| compound | symmetry | theory | CBM effective mass [m_e] |
|---|---|---|---|
| C₅H₇CdCl₂N₃O₃ | P-1, no. 2 | r2SCAN+rVV10 | 8.90 |
| K4TlLa3S8 | R-3m | r2SCAN+rVV10 | 0.30 |
| CaMg6ZnO8 | P4/mmm | r2SCAN | 0.36 |
| Cu3 La1 Se3 | R-3, no. 148 | r2SCAN | 0.88 |